crystal & space group & system & functional & remark & result \\
\hline
CdHgZnS$_{3}$ & Cm, #8 & - & HSE06 & - & computed min. direct gap 1.730 eV \\
ScTiPd2 & P4/mmm & - & PBEsol & - & in-plane ρλ product 7.071 10⁻¹⁶ Ω m²; c-axis resistivity–mean free path product 6.795 10⁻¹⁶ Ω m² \\
Ca$_{4}$Cl$_{5}$F$_{3}$ & Pm, #6 & - & PBEsol & - & electron band mass 0.98 m_e \\
BaIn$_{2}$PbCl$_{6}$ & R3, #146 & - & PBEsol & - & heat of formation -1.42 eV/atom \\
Mn$_{2}$FeCoNi$_{8}$ & Fmmm, #69 & - & PBEsol & not the ground state & bulk elastic modulus 190 GPa \\
MgGa2PbN4 & I-42m & on the lattice of MgGa2SnN4 & PBEsol & - & minimum optical phonon frequency ω$_{min}$ at the Γ point (imaginary modes negative) 134.9 1/cm \\
Mg$_{2}$Ru$_{3}$In & Cmmm, #65 & - & BEEF-vdW & - & heat of formation 0.16 eV/atom \\
NiAu2In & P4/mmm & on the lattice of PdAu2In & PBEsol+SOC & - & net magnetization 0.00 Bohr magnetons per atom \\
NbW$_{3}$TiC$_{5}$ & P3m1, #156 & - & LDA & doubtful: it includes the strain energy of another functional's geometry & heat of formation -0.23 eV/atom \\
Ba$_{2}$RuAlO$_{6}$ & Fm-3m, #225 & under +3% shear between [110] and [001] & HSE06 & not the ground state; without LO-TO splitting & highest phonon wavenumber at q = 0 (without LO–TO splitting) 750 1/cm \\
Zr$_{2}$PbGeS$_{6}$Se$_{2}$ & Cm, #8 & at 6 GPa & rVV10 & - & computed min. direct gap 0.721 eV \\
BeCu$_{2}$SiS$_{4}$ & I-42m, #121 & (100) in-plane biaxial strain of +3% & r²SCAN+D4 & - & average volume per atom 16.8 Å3/atom \\
BaCdIn$_{3}$ & I4mm, #107 & - & r²SCAN & - & heat of formation -0.49 eV/atom \\
FeCo4Ge3 & P4/mmm & - & MACE-MPA-0 (machine-learned potential) & - & G$_{Hill}$ 49.35 GPa; Hill-averaged Young's modulus 135.8 GPa; c$_{11}$ 209.0 GPa; c$_{12}$ 168.0 GPa; c$_{13}$ 156.1 GPa; c$_{33}$ 272.9 GPa \\
TaAgCu4 & F-43m & - & HSE06 & - & DOS within ~0.2 eV of E$_{F}$ 0.197 states/eV per atom; G$_{Hill}$ 75.11 GPa; Hill-averaged Young's modulus 194.6 GPa; c$_{11}$ 242.9 GPa; c$_{12}$ 116.6 GPa; c$_{44}$ 84.33 GPa \\
AgPdAl$_{2}$ & Fm-3m, #225 & - & SevenNet-l3i5 (machine-learned potential) & - & average volume per atom 15.3 Å3/atom \\
In$_{3}$GaAlN$_{5}$ & R3m, #160 & - & r²SCAN+D4 & doubtful: it includes the strain energy of another functional's geometry & heat of formation -0.45 eV/atom \\
C15 TiCr$_{2}$ & - & (001) in-plane biaxial strain of -3% & revTPSS & - & DOS within ~0.2 eV of E$_{F}$ 0.538 states/eV per atom; energy difference ΔE with respect to the unstrained lattice 24.88 meV/atom; mean biaxial stress (tension positive) -10.11 GPa \\
CsH$_{2}$N & P2$_{1}$/m, #11 & - & evGW0@r²SCAN & - & computed min. direct gap 4.605 eV \\
Zr$_{4}$MgSiC$_{2}$ & P-6m2, #187 & - & SevenNet-0 (machine-learned potential) & - & heat of formation -0.66 eV/atom \\
TiTa2W3N6 & P3m1 & - & PET-OMat-S (machine-learned potential) & - & heat of formation -0.80 eV/atom \\
LaTaN$_{2}$S & P4mm, #99 & - & PBEsol & doubtful: two programs disagree under PBEsol & reciprocal of the direction-averaged inverse hole effective mass 3.818 m_e \\
Zr$_{2}$TiPdSi$_{4}$ & Pm, #6 & - & PBEsol & without LO-TO splitting & highest phonon wavenumber at q = 0 (without LO–TO splitting) 418 1/cm \\
NiIr$_{7}$ & Fm-3m, #225 & - & SevenNet-0 (machine-learned potential) & - & average volume per atom 14.3 Å3/atom \\